* EtCp–SiCl bond cleavage in adsorbed cyclo[C(CH2CH3)(SiCl)CHCHCHCH] on Si-terminated CoSi2(111) (both fragments adsorbed): rev-vdW-DF2 breaking C-Si bond distance at the TS 2.54 Å, imaginary frequency of the transition state (magnitude, rigid slab) 189 cm⁻¹, q_ads(TS), net Bader charge -0.28 e, ΔE_ZPE‡ for the forward reaction -0.03 eV
* an O vacancy with added F near the interface of amorphous SiO2 on amorphous InGaZnO4 (model 2), 0.5 Å into the amorphous SiO2 from interface 2: DFT (r2SCAN) (remark: one site in one model; includes a wider rearrangement of the stack; not checked against measurements) binding energy Eb referenced to an isolated F atom, positive for a bound state, with the defect charge unchanged at +1 6.92 eV, binding energy of F relative to a free F atom (positive if bound), Fermi level at the VBM of amorphous InGaZnO4 4.68 eV, binding energy with respect to atomic F (positive = exothermic binding) at EF = EV + Eg/2 of amorphous InGaZnO4 5.44 eV, F binding energy with EF at the conduction band edge of a-InGaZnO4 (free-atom reference, positive = bound) 6.19 eV
* gaseous Al2Cl6 in the saturated vapor over solid AlCl3, layered C2/m structure, 2 f.u. per primitive cell: PBE0-D4//rev-vdW-DF2 (remark: the same calculation in rev-vdW-DF2 missed its lab check on differences between like compounds; melting and decomposition are ignored) mole fraction in the saturated vapor at a total pressure of 1 Torr 1
* gas-phase reaction CH3NH2 → CH2NH2 + H: rev-vdW-DF2//PBE0-D3(BJ) (remark: not checked against measurements) reaction enthalpy ΔrH at T = 298 K 377.3 kJ/mol
* the intermediate in the aqueous cleavage of the Si-O bond of Si(CH3)2-O in the ring Si(CH3)2O(SiH2O)2 (a cluster model of a low-k organosilicate) by HF, 3 further explicit waters, etchant at 1 mol/L, associative path; at this point: adduct: ωB97M-V/SMD//B3LYP-D4 Wiberg bond order between the central Si and the leaving O 0.41, intrinsic atomic orbital (IAO) charge on the Si center 1.68 e, IAO charge on the leaving O -1.02 e, Si-F WBO (newly formed bond) 0.45
* the gas-phase dissociation AlH(OiPr)⁻ → AlH + OiPr⁻: ωB97M-V//ωB97X-D3(BJ) (remark: not checked against measurements) energy change on dissociation at 0 K 2.84 eV
* amorphous In-Ga oxide (In:Ga = 1:5), Ga atom (neighbours O at 1.90, 1.91, 1.99, 2.00 and 2.07 Å; nearest metal Ga at 3.05 Å; 4.89 Å from the defect) at an O vacancy (charge +1; the missing O was bonded to 3 Ga; nearest metals Ga at 1.2 Å, Ga at 1.8 Å, Ga at 3.3 Å, Ga at 3.6 Å and Ga at 3.6 Å): HSE06 on r2SCAN geometries (remark: a learned potential made the glass; this form is never the stable one in HSE06) s-orbital spin population in the atom's PAW sphere 0.004 electrons, on-site p spin magnetisation within the PAW radius 0.003 electrons, spin-up minus spin-down d occupation in the atom's PAW sphere 0.001 electrons
* gas-phase reaction GaMe3(NCMe) → GaMe3 + MeCN, NCMe: acetonitrile: ωB97M-V//PBE0-D3(BJ) (remark: this method missed its lab check) reaction enthalpy for bond cleavage at 298 K 40.2 kJ/mol, Gibbs free energy change of the reaction at 298 K and 1 bar -1 kJ/mol, Gibbs free energy change of the reaction at 500 K and 1 bar -31 kJ/mol, Gibbs free energy change of the reaction at 700 K and 1 bar -59 kJ/mol
* LaIrGe3 in I4mm, r2SCAN structure: DFT (r2SCAN) ballistic conductance per unit area across the (001) plane 0.379 ×10¹⁵ S/m², ballistic conductance per unit area across the (100) plane 0.311 ×10¹⁵ S/m², ballistic conductance per unit area across the (110) plane 0.306 ×10¹⁵ S/m², ballistic conductance per unit area across the (101) plane 0.336 ×10¹⁵ S/m², ballistic conductance per unit area across the (111) plane 0.317 ×10¹⁵ S/m²
* interstitial hydrogen just below the silicon-terminated (111) surface of NiSi2, H coverage 9.8 atoms/nm² (5 per cell), most weakly bound atom at its most stable subsurface site within 2.58 Å of the surface, the rest staying adsorbed: r2SCAN+rVV10 on rescaled rev-vdW-DF2 geometries (remark: the same calculation in rev-vdW-DF2 missed its lab check on pure metals) E − E(H on surface) 1.21 eV
* amorphous In-Ga-Zn oxide (In:Ga:Zn = 5:1:6), O atom (neighbours Zn at 1.96 Å (which has 4 O), Zn at 1.99 Å (4 O), In at 2.05 Å (5 O); 3.53 Å from the defect) at an O vacancy (charge 0; the missing O was bonded to 2 In and 1 Ga; nearest metals Ga at 1.5 Å, In at 1.8 Å, Zn at 3.2 Å, In at 3.3 Å and Zn at 3.4 Å), 1 eV broadening, energy scale calibrated to ZnO's measured peak: r2SCAN with half a core hole (remark: such values missed their lab check; a learned potential made the glass; includes a lasting rearrangement of the glass) O K-edge absorption onset at a cross section of 0.25 Mb 530.97 eV, O K-edge XAS centroid (528–548 eV) 538.39 eV, energy of the 1st of 5 peaks in the oxygen K-edge X-ray absorption spectrum 533.6 eV, O K-edge NEXAFS peak energy (2nd peak out of 5) 535.9 eV, energy of the 3rd of 5 peaks in the O K-edge XAS spectrum 539.7 eV, energy position of peak 4 of 5 in the O K-edge X-ray absorption near-edge structure 542.3 eV
* Cl-terminated Si(001)-(2×1) with a subsurface P neighbour (one atom, just below the reaction site), reaction SiH4(g) + Cl* → H* + SiH3Cl(g) (exchange with a surface group; the two bonds swap partners) at a surface Si atom, 2.36 nm² simulation cell: r2SCAN+rVV10 (remark: not checked against measurements) E_ads before reaction (negative = bound) -0.13 eV, E_rxn (separated products vs. separated reactants) 0.00 eV, pre-desorption reaction energy, from separated reactants to adsorbed products 0.20 eV
* gas-phase reaction Y(acac)3 + H2O → Y(OH)(acac)2 + Hacac, acac: acetylacetonato: ωB97M-V//PBE0-D3(BJ) (remark: not checked against measurements) reaction enthalpy ΔHr at T = 298 K 93.3 kJ/mol, Gibbs free energy change of the reaction at 298 K and 1 bar 77 kJ/mol, Gibbs free energy change of the reaction at 500 K and 1 bar 65 kJ/mol, Gibbs free energy change of the reaction at 700 K and 1 bar 52 kJ/mol
* Si-H bond cleavage in Si(GeH3)(SiH3)(OH)-H (SiGe cluster model) by aqueous OH⁻, associative attack at 1 molar etchant, with 3 more water molecules included explicitly: ωB97M-V/SMD//B3LYP-D4 (remark: this method missed its lab check; the change with temperature is unreliable) ΔG‡(80 °C, largest rise from reactants or any earlier minimum) 51.9 kJ/mol, log10 of the per-bond transition state theory rate in s⁻¹ at 80 °C in 1 M etchant 5.2
* bare Ru(0001) surface versus a methylated amorphous SiO2 surface used to model SiOCH, with 2.8 Si-CH3 and 1.4 OH per nm², initial uptake of bis(ethylcyclopentadienyl)ruthenium after the inhibitor butylphosphonic acid (100 Pa; a layer with a one-molecule gap in each cell wherever it stays, which leaves SiOCH with none), P_prec = 10 Pa: transition-state theory on optB88-vdW//r2SCAN+rVV10 (no better than guessing on published processes) (remark: r2SCAN+rVV10 missed its lab check on sticking probabilities; first steps on ideal surfaces, not a film's selectivity; one patch of a glass that a learned potential made; the slab may have a lower form; this approach missed its lab check on selectivity; uptake on Ru(0001) is rough; uptake on SiOCH may be too high) log10 of the uptake rate ratio of Ru(0001) to SiOCH at 250 °C -1.0
* rutile-based superlattice of TiO2 and HfO2 layered parallel to the (100) plane, 1 and 1 cation planes in turn, stress-free, space group Cmm2, the ideal rutile cell's axes, single domain at 0 K and fixed strain: r2SCAN+rVV10 with PBEsol's Born charges and ε∞ (remark: this method missed its lab check; the cell is polar, so this may be a frozen ferroelectric's response; undoped rutile TiO2 comes out much too soft) average total (electronic + ionic) dielectric constant 34.2, static dielectric constant perpendicular to the layers 36.2, zero-frequency relative permittivity along a 36.2, b-axis static k value 36.2, c-axis static dielectric constant 30.3
* solid Ga(CH2tBu)(acac)(Me) (CH2tBu has SMILES CC(C)(C)[CH2-]), molecular crystal, space group P21/c, 4 formula units per primitive cell, hypothetical packing copied from the In analogue: r2SCAN-D4//rev-vdW-DF2 (remark: the same calculation in rev-vdW-DF2 missed its lab check on differences between like compounds) magnitude of the static lattice energy (vibrations neglected) 84.2 kJ/mol, enthalpy of sublimation at 298 K, estimated as the static sublimation energy minus 2RT 79.2 kJ/mol, dispersion component (D4) of the static energy of sublimation 56.9 kJ/mol
* orthorhombic hafnium oxide HfO2 in Pca2_1, point defect Si_Hf, using elemental reference phases for the atomic chemical potentials: rev-vdW-DF2 with HSE06 band edges (remark: not checked against measurements) E_form (EF at midgap) 4.58 eV, most stable charge state with the Fermi level at midgap 0.00 e
* the gas-phase dissociation c-C4F7⁺ → c-C4F6 + F⁺, parent molecule: heptafluorocyclobutyl radical: ωB97M-V//ωB97X-D3(BJ) (remark: not checked against measurements) energy change on dissociation at 0 K 9.66 eV
* asymmetric 43.2° grain boundary (5 -8 4)/(-10 -2 1) (Σ35) in L12 Al3Lu: DFT (r2SCAN) interface excess volume per area 0.47 Å, closest Al-Al approach 2.46 Å, shortest Al–Lu interatomic distance 2.79 Å, closest Lu-Lu approach 3.25 Å
* c-BP, point defect W_B, defect density 1e20 cm-3, +1 charge state, 2 unpaired spins, electron-phonon scattering not included: PBEsol (partly with r2SCAN force constants) + T-matrix and Boltzmann transport (remark: the same calculation in r2SCAN missed its lab check on dopants that give free carriers; leaves out scattering by the defect's spin or reorientation; from a small supercell, whose images affect the defect strongly) 200 K lattice thermal conductivity 139 W/m·K, 400 K lattice thermal conductivity 88.9 W/m·K, 600 K lattice thermal conductivity 70.0 W/m·K
* gas-phase dissociative electron attachment e⁻ + GaCl2(dmae) → GaCl(dmae) + Cl⁻, dmae: 2-dimethylaminoethoxo: ωB97M-V//ωB97X-D3(BJ) (remark: not checked against measurements) thermochemical onset at 0 K 0.98 eV
* gaseous NbI3⁻, quartet, anion of: niobium triiodide: ωB97X-D3(BJ) center–ligand internuclear distance R(Nb–I) 2.704 Å, minimum I-Nb-I angle 118 °, max. bond angle I-Nb-I 119 °
* bare (100)-oriented silicon surface with asymmetric dimers in a primitive (2×2) pattern, surface Si atom (bonded to 3 Si, and to C of the adsorbate; 0.4 Å below the adsorbate-free surface's top heavy atom) beside intact adsorbed Co(CO)3(NO), coverage = 0.85/nm2: r2SCAN on r2SCAN+rVV10 geometries Si Bader charge (ground state) 0.49 e, final-state partial charge on Si from Bader analysis, including the charge of the core hole -0.80 e